First-principles data

Zr3Ti2C5 (C2/m, No. 12), (010) surface, 9.2 Å film by GGA-PBE → mean distance to the nearest neighbour 2.214 Å, distance between the film's outermost nuclei 6.876 Å, shortest distance between two atoms 2.108 Å
HfTiO4 (Pc), (010) surface, 4.9 Å film by GGA-PBEsol → mean distance to the nearest neighbour 1.899 Å, distance between the film's outermost nuclei 4.162 Å, shortest distance between two atoms 1.816 Å
iron (Fm-3m, No. 225), (001) surface, 13.6 Å film by GGA-PBEsol (remark: doubtful) → mean distance to the nearest neighbour 2.406 Å, distance between the film's outermost nuclei 12.64 Å, shortest distance between two atoms 2.406 Å
ZrSnSe4 (P2/m, No. 10), 2D form, 2 layers by PBE+D3(BJ) → mean distance to the nearest neighbour 2.695 Å, height between the outermost atoms 9.293 Å, mean spacing of the layers 6.083 Å
L1₁-ordered PtCu, (10-10) surface, 4.7 Å film by GGA-PBE → mean distance to the nearest neighbour 2.557 Å, distance between the film's outermost nuclei 3.768 Å, shortest distance between two atoms 2.505 Å
FePtNi2 (Pmmm, No. 47), (110) surface, 4.2 Å film by GGA-PBEsol → mean distance to the nearest neighbour 2.446 Å, distance between the film's outermost nuclei 2.198 Å, shortest distance between two atoms 2.414 Å
InBP2 (P3m1, No. 156), (11-20) surface, 5.4 Å film by GGA-PBEsol → mean distance to the nearest neighbour 2.083 Å, distance between the film's outermost nuclei 4.272 Å, shortest distance between two atoms 1.901 Å
TlPb (R-3m, No. 166), (11-20) surface, 10.3 Å film by DFT-LDA → mean distance to the nearest neighbour 3.273 Å, distance between the film's outermost nuclei 8.297 Å, shortest distance between two atoms 3.239 Å
ZnCdTe2 (I-42d), (110) surface, 8.9 Å film by GGA-PBEsol → mean distance to the nearest neighbour 2.645 Å, distance between the film's outermost nuclei 7.336 Å, shortest distance between two atoms 2.580 Å
Sc2InN3 (I4/mmm), (110) surface, 6.9 Å film by GGA-PBE → mean distance to the nearest neighbour 2.216 Å, distance between the film's outermost nuclei 4.679 Å, shortest distance between two atoms 2.179 Å
Cd2Zn3S3Se2 (R3m, No. 160), (11-20) surface, 8.0 Å film by GGA-PBEsol → mean distance to the nearest neighbour 2.342 Å, distance between the film's outermost nuclei 6.617 Å, shortest distance between two atoms 2.241 Å
Ru3Pt (Imm2), (100) surface, 6.8 Å film by GGA-PBEsol → mean distance to the nearest neighbour 2.572 Å, distance between the film's outermost nuclei 5.522 Å, shortest distance between two atoms 2.520 Å
Ta2NbN3 (P-62c, No. 190), (10-10) surface, 4.5 Å film by GGA-PBE → mean distance to the nearest neighbour 2.004 Å, distance between the film's outermost nuclei 3.425 Å, shortest distance between two atoms 1.972 Å
Ti2Co3Al3 (R3m, No. 160), (11-20) surface, 6.9 Å film by GGA-PBEsol → mean distance to the nearest neighbour 2.461 Å, distance between the film's outermost nuclei 5.809 Å, shortest distance between two atoms 2.220 Å
TaNbO5 (Cm, No. 8), (010) surface, 7.7 Å film by GGA-PBEsol → mean distance to the nearest neighbour 1.868 Å, distance between the film's outermost nuclei 6.263 Å, shortest distance between two atoms 1.834 Å
ZrSiO4, (001) film, about 13 Å thick, with S for the outermost O by GGA-PBEsol → mean distance to the nearest neighbour 1.798 Å, height between the outermost atoms 13.61 Å, distance from a replaced site to the nearest atom of the rest of the film 2.109 Å
AuCu2 (P-3m1, No. 164), (11-20) surface, 7.0 Å film by GGA-PBE → mean distance to the nearest neighbour 2.526 Å, distance between the film's outermost nuclei 5.737 Å, shortest distance between two atoms 2.438 Å
HfZr2CN2 (I4mm, No. 107), (110) surface, 4.6 Å film by GGA-PBE → mean distance to the nearest neighbour 2.207 Å, distance between the film's outermost nuclei 2.451 Å, shortest distance between two atoms 2.108 Å
rutile TiO2 (P42/mnm), (001) surface, 4.4 Å film by GGA-PBEsol → mean distance to the nearest neighbour 1.867 Å, distance between the film's outermost nuclei 2.863 Å, shortest distance between two atoms 1.851 Å
Hf2Zr2N3 (R3m, No. 160), (11-20) surface, 4.8 Å film by GGA-PBE → mean distance to the nearest neighbour 2.111 Å, distance between the film's outermost nuclei 3.222 Å, shortest distance between two atoms 2.009 Å
Zr2CN (P4/nmm, No. 129), (100) surface, 6.5 Å film by GGA-PBEsol → mean distance to the nearest neighbour 2.164 Å, distance between the film's outermost nuclei 4.747 Å, shortest distance between two atoms 2.145 Å
L10 PdPt, (101) surface, 9.1 Å film by GGA-PBE → mean distance to the nearest neighbour 2.753 Å, distance between the film's outermost nuclei 6.931 Å, shortest distance between two atoms 2.731 Å
CoRuAl2 (P4/mmm, No. 123), (110) surface, 8.2 Å film by GGA-PBEsol → mean distance to the nearest neighbour 2.464 Å, distance between the film's outermost nuclei 6.251 Å, shortest distance between two atoms 2.395 Å
LiZrSiP (P4/nmm, No. 129), (100) surface, 5.3 Å film by DFT-LDA → mean distance to the nearest neighbour 2.474 Å, distance between the film's outermost nuclei 4.657 Å, shortest distance between two atoms 2.376 Å
Hf2ZrS2Se4 (Cm, No. 8), 2D form, 2 layers by r2SCAN+D3(BJ) → mean distance to the nearest neighbour 2.599 Å, height between the outermost atoms 9.301 Å, mean spacing of the layers 6.136 Å
HfMoAs4 (Cm, No. 8), (010) surface, 5.0 Å film by GGA-PBEsol → mean distance to the nearest neighbour 2.536 Å, distance between the film's outermost nuclei 3.654 Å, shortest distance between two atoms 2.455 Å
In3Ga2P2As3 (R3m, No. 160), (11-20) surface, 4.1 Å film by r²SCAN → mean distance to the nearest neighbour 2.424 Å, distance between the film's outermost nuclei 2.829 Å, shortest distance between two atoms 2.285 Å
scheelite-type CaZnF4, (001) surface, 5.5 Å film by r²SCAN → mean distance to the nearest neighbour 1.970 Å, distance between the film's outermost nuclei 4.593 Å, shortest distance between two atoms 1.893 Å
RuNi (R-3m, No. 166), (11-20) surface, 7.8 Å film by r²SCAN → mean distance to the nearest neighbour 2.471 Å, distance between the film's outermost nuclei 6.208 Å, shortest distance between two atoms 2.446 Å
GeBi2Te4 (R-3m, No. 166), 2D form, 2 layers by rev-vdW-DF2 → mean distance to the nearest neighbour 3.042 Å, height between the outermost atoms 24.89 Å, mean spacing of the layers 13.85 Å
half-Heusler TiPtGe (F-43m, No. 216), (110) surface, 6.4 Å film by GGA-PBE → mean distance to the nearest neighbour 2.542 Å, distance between the film's outermost nuclei 4.404 Å, shortest distance between two atoms 2.503 Å
alpha-quartz beryllium fluoride, (0001) surface, 8.8 Å film by r²SCAN (remark: doubtful) → mean distance to the nearest neighbour 1.499 Å, shortest distance between two atoms 1.401 Å